Calculations on a Pbcn GeO<sub>2</sub> (100) slab model (α-PbO<sub>2</sub> prototype, 5 cation layers, no substrate) (bare slab, Miller indices for a 4.3 × 5.3 × 4.8 Å cell) with r2SCAN+rVV10 (remark: not checked against measurements) yield a surface stress along the 4.77 Å cell edge (tensile positive) of -4.26 N/m, a surface stress perpendicular to the 4.77 Å cell edge (tensile positive) of -1.64 N/m and a shear surface stress abs(f<sub>12</sub>) (axis 1 along the 4.77 Å lattice vector) of 0.00 N/m.